Relaxed structures from a DFT study of AlH3(N(CH3)3) adsorbed on Al/Sc-terminated Al3Sc(111) precovered with 2.5 (MeCp) per nm²

They can include metastable forms and reference structures, such as a clean host or a free molecule. Learned potentials proposed many of the starting structures, and made any amorphous part.

A slab (Al85C33H47NSc28), relaxed in rev-vdW-DF2 with the first 56 atoms held:
194
Lattice="15.3199 0 0 -7.66 13.2674 0 0 0 30" pbc="T T F"
Sc 0 0 6
Al 7.66 0 6
Al 2.736 0.948 6
Al 10.396 0.948 6
Sc 5.471 1.895 6
Al 13.131 1.895 6
Al 0.547 2.843 6
Al 8.207 2.843 6
Al 3.283 3.791 6
Sc 10.943 3.791 6
Al -1.641 4.738 6
Al 6.019 4.738 6
Sc 1.094 5.686 6
Al 8.754 5.686 6
Al -3.83 6.634 6
Al 3.83 6.634 6
Al -1.094 7.581 6
Sc 6.566 7.581 6
Al 1.641 8.529 6
Al 9.301 8.529 6
Sc -3.283 9.477 6
Al 4.377 9.477 6
Al -0.547 10.424 6
Al 7.113 10.424 6
Al -5.471 11.372 6
Sc 2.189 11.372 6
Al -2.736 12.32 6
Al 4.924 12.32 6
Al 6.019 0.316 8.364
Al 13.678 0.316 8.364
Al 1.094 1.264 8.364
Sc 8.754 1.264 8.364
Al 3.83 2.211 8.364
Al 11.49 2.211 8.364
Sc -1.094 3.159 8.364
Al 6.566 3.159 8.364
Al 1.641 4.107 8.364
Al 9.301 4.107 8.364
Sc 4.377 5.054 8.364
Al 12.037 5.054 8.364
Al -0.547 6.002 8.364
Al 7.113 6.002 8.364
Al 2.189 6.95 8.364
Sc 9.848 6.95 8.364
Al -2.736 7.897 8.364
Al 4.924 7.897 8.364
Sc 0 8.845 8.364
Al 7.66 8.845 8.364
Al -4.924 9.793 8.364
Al 2.736 9.793 8.364
Al -2.189 10.74 8.364
Sc 5.471 10.74 8.364
Al 0.547 11.688 8.364
Al 8.207 11.688 8.364
Sc -4.377 12.636 8.364
Al 3.283 12.636 8.364
Sc 12.038 0.632 10.714
Sc 2.206 2.504 10.731
Sc 7.681 4.447 10.737
Sc -2.18 6.313 10.691
Al 8.254 7.286 10.738
Sc 3.271 8.223 10.726
Al 5.995 9.193 10.736
Sc 8.732 10.107 10.689
Sc -1.072 12.021 10.69
Al 4.405 0.612 10.837
Al -0.543 1.569 10.828
Al 7.103 1.591 10.811
Al 9.857 2.539 10.829
Al 4.942 3.467 10.83
Al 12.565 3.482 10.796
Al 0.034 4.445 10.809
Al 2.728 5.384 10.826
Al 10.42 5.395 10.848
Al 5.433 6.282 10.767
Al -4.363 8.265 10.787
Al -1.672 9.187 10.832
Al 1.048 10.08 10.77
Al -3.829 11.03 10.779
Al 3.861 11.049 10.754
Al 6.57 12.018 10.819
Al -6.04 12.915 10.809
Al 1.637 12.997 10.757
Al 0.533 7.27 10.868
Al 2.737 0.803 13.035
Al -1.604 4.695 13.028
Sc 6.566 7.604 13.019
Sc 2.181 11.374 13.043
Al 13.135 1.972 13.084
Al 8.199 2.766 13.093
Al 0.503 2.871 13.077
Al 3.328 3.866 13.1
Al 8.748 5.849 13.1
Al -3.803 6.86 13.076
Al -1.184 7.72 13.148
Al 1.585 8.621 13.149
Al 7.044 10.376 13.088
Al -5.37 11.286 13.138
Al -2.773 12.129 13.076
Al 0.082 13.259 13.122
Al 10.376 0.922 13.189
Al 6.015 4.796 13.18
Al 3.901 6.624 13.161
Al 4.373 9.489 13.247
Al -0.575 10.437 13.25
Al 4.865 12.249 13.153
Al 9.32 8.564 13.252
Sc 10.896 3.858 13.542
Sc 5.439 1.865 13.575
Sc 7.634 13.224 13.609
Sc 1.103 5.74 13.675
Sc -3.288 9.492 14.417
C 10.027 5.125 15.537
H 9.386 6.005 15.55
H 3.571 0.164 15.592
C 4.393 0.872 15.631
C 11.451 5.132 15.605
H -3.242 6.02 15.585
H -1.463 12.804 15.643
C 5.775 0.54 15.665
C 0.785 0.783 15.822
C 14.708 1.036 15.799
H -1.084 2.013 15.828
C 4.282 2.276 15.815
C 9.598 3.788 15.755
H -1.242 5.479 15.811
C -0.169 5.643 15.822
C 0.484 6.907 15.85
C 6.38 13.051 15.837
H 1.573 1.528 15.886
C 6.501 1.742 15.894
H 3.349 2.823 15.925
H 8.567 3.478 15.873
C 11.876 3.805 15.882
C 0.828 4.636 15.916
H 0.004 7.882 15.866
H 2.663 8.713 15.942
H 7.737 9.87 15.873
C 7.353 12.016 15.929
C -6.693 12.641 15.89
H 5.307 12.891 15.92
C 5.584 2.821 16.007
C 10.734 2.971 15.997
H 0.653 3.567 15.992
C 2.088 5.286 16
C 1.883 6.692 15.987
H -5.741 12.131 16.01
H 9.913 0.964 16.112
H 7.572 1.786 16.068
H 12.9 3.495 16.077
H 5.2 4.954 16.067
H 3.912 7.454 16.069
H -0.122 10.204 16.107
H 6.029 10.316 16.06
H 3.049 4.811 16.164
H 6.899 4.531 16.291
C 7.055 10.603 16.333
H 11.659 1.072 16.424
C 2.891 7.728 16.379
C 5.874 4.204 16.508
H 10.627 7.576 16.499
C -4.053 8.453 16.524
C 10.701 1.587 16.563
C -2.633 8.461 16.599
C -4.494 9.796 16.562
H -5.53 10.116 16.558
H -1.99 7.587 16.652
C -2.19 9.809 16.709
C -3.349 10.63 16.663
H -3.349 11.712 16.77
C -0.785 10.267 16.987
H -0.778 11.312 17.329
H 7.152 10.507 17.429
H 2.896 7.844 17.477
H 10.51 1.645 17.649
H 5.747 4.239 17.604
H -0.326 9.654 17.781
H -2.762 5.729 18.06
H -1.951 4.404 18.939
H 9.903 5.449 18.862
C -2.153 5.483 18.939
H -1.199 6.038 18.896
H -3.74 7.576 19.283
H 11.141 3.304 20.02
Al 10.614 4.822 20.168
N -2.91 5.837 20.162
C -3.173 7.296 20.18
H -2.222 7.857 20.197
H -3.761 7.544 21.073
H -1.958 4.368 21.346
C -2.13 5.451 21.361
H -1.16 5.978 21.373
H 10.034 5.265 21.601
H -2.701 5.71 22.261

A slab (Al84C30H35Sc28), relaxed in rev-vdW-DF2 with the first 56 atoms held:
177
Lattice="15.3199 0 0 -7.66 13.2674 0 0 0 27.5" pbc="T T F"
Sc 0 0 6
Al 7.66 0 6
Al 2.736 0.948 6
Al 10.396 0.948 6
Sc 5.471 1.895 6
Al 13.131 1.895 6
Al 0.547 2.843 6
Al 8.207 2.843 6
Al 3.283 3.791 6
Sc 10.943 3.791 6
Al -1.641 4.738 6
Al 6.019 4.738 6
Sc 1.094 5.686 6
Al 8.754 5.686 6
Al -3.83 6.634 6
Al 3.83 6.634 6
Al -1.094 7.581 6
Sc 6.566 7.581 6
Al 1.641 8.529 6
Al 9.301 8.529 6
Sc -3.283 9.477 6
Al 4.377 9.477 6
Al -0.547 10.424 6
Al 7.113 10.424 6
Al -5.471 11.372 6
Sc 2.189 11.372 6
Al -2.736 12.32 6
Al 4.924 12.32 6
Al 6.019 0.316 8.364
Al 13.678 0.316 8.364
Al 1.094 1.264 8.364
Sc 8.754 1.264 8.364
Al 3.83 2.211 8.364
Al 11.49 2.211 8.364
Sc -1.094 3.159 8.364
Al 6.566 3.159 8.364
Al 1.641 4.107 8.364
Al 9.301 4.107 8.364
Sc 4.377 5.054 8.364
Al 12.037 5.054 8.364
Al -0.547 6.002 8.364
Al 7.113 6.002 8.364
Al 2.189 6.95 8.364
Sc 9.848 6.95 8.364
Al -2.736 7.897 8.364
Al 4.924 7.897 8.364
Sc 0 8.845 8.364
Al 7.66 8.845 8.364
Al -4.924 9.793 8.364
Al 2.736 9.793 8.364
Al -2.189 10.74 8.364
Sc 5.471 10.74 8.364
Al 0.547 11.688 8.364
Al 8.207 11.688 8.364
Sc -4.377 12.636 8.364
Al 3.283 12.636 8.364
Sc 12.042 0.633 10.706
Sc 2.205 2.511 10.736
Al -0.008 4.398 10.735
Sc 7.677 4.449 10.718
Sc -2.181 6.307 10.711
Al 8.253 7.288 10.746
Sc 3.256 8.213 10.728
Al 5.989 9.196 10.736
Sc 8.728 10.117 10.689
Sc -1.078 12.024 10.697
Al -0.54 1.575 10.826
Al 7.102 1.614 10.811
Al 9.857 2.54 10.845
Al 4.936 3.469 10.836
Al 12.55 3.496 10.779
Al 2.775 5.367 10.758
Al 5.439 6.296 10.757
Al 0.507 7.306 10.754
Al -4.375 8.274 10.756
Al -1.696 9.152 10.794
Al 1.069 10.115 10.85
Al -3.833 11.041 10.816
Al 3.794 11.046 10.78
Al 6.562 12.013 10.815
Al -6.027 12.926 10.82
Al 1.664 12.947 10.831
Al 4.399 0.62 10.852
Al 10.413 5.405 10.861
Al 7.691 0.091 13.032
Al 13.104 2.001 13.039
Sc 1.088 5.701 13.034
Al -3.805 6.936 13.043
Sc 6.562 7.607 13.027
Al 4.855 12.229 13.047
Al 2.728 0.823 13.065
Al 8.239 2.83 13.13
Al 0.544 2.917 13.135
Al -1.544 4.716 13.088
Al 8.716 5.831 13.12
Al 1.533 8.454 13.121
Al 4.441 9.481 13.113
Al -0.753 10.336 13.076
Al 7.066 10.389 13.09
Al -2.788 12.175 13.133
Al 10.381 0.988 13.163
Al 3.265 3.899 13.161
Al 5.993 4.824 13.158
Al 9.325 8.582 13.241
Al -5.396 11.316 13.177
Al 3.821 6.646 13.261
Al -1.134 7.615 13.284
Sc 15.254 0.016 13.525
Sc 5.426 1.927 13.621
Sc 10.955 3.927 13.589
Sc 2.129 11.302 13.574
Sc -3.316 9.502 14.516
H -2.486 5.858 15.388
H 10.209 6.509 15.412
C 13.994 0.843 15.54
H 13.109 1.471 15.518
C 12 5.166 15.503
C 10.618 5.508 15.508
H -0.415 11.1 15.52
C 0.669 11.099 15.587
C 6.316 12.694 15.635
C 4.601 0.86 15.745
C 0.023 1.269 15.717
H 1.155 8.907 15.692
C 1.5 9.941 15.663
H 5.437 12.058 15.672
H -3.661 13.223 15.721
C 6.018 0.905 15.816
C 4.119 2.196 15.817
H 0.362 2.3 15.806
H 8.827 10.424 15.767
C 1.489 12.233 15.8
H 6.681 0.048 15.866
C 0.82 0.109 15.91
C 6.402 2.269 15.944
H 3.073 2.498 15.881
C 12.109 3.802 15.88
C 9.888 4.343 15.87
C 2.829 10.357 15.943
C 7.634 12.231 15.88
H 1.157 13.263 15.87
C 5.232 3.072 15.98
H 8.812 4.303 16.032
H 4.301 5.029 15.979
H 3.814 8.435 16.012
C 2.818 11.778 15.993
H 7.415 2.632 16.1
C 10.809 3.293 16.127
H 13.051 3.299 16.079
H 4.929 9.814 16.082
H 1.88 0.105 16.152
H 10.906 1.136 16.185
H 6.069 5.063 16.157
H 7.119 10.163 16.153
C 7.968 10.844 16.312
H 3.659 12.403 16.277
C 5.16 4.501 16.421
H 9.042 8.245 16.415
C 3.938 9.458 16.398
H -0.93 9.147 16.549
C -1.996 9.343 16.603
C -2.628 10.612 16.61
H -2.141 11.582 16.58
C -3.007 8.361 16.748
C -4.024 10.404 16.747
H 9.404 1.826 16.834
C 10.489 1.976 16.755
H -2.845 7.293 16.849
H -4.765 11.192 16.839
C -4.267 9.004 16.86
C 9.771 8.316 17.241
H 8.212 10.83 17.388
H 5.049 4.54 17.519
H 3.941 9.403 17.501
H 9.979 7.295 17.586
H 10.906 1.924 17.775
H 9.277 8.852 18.065
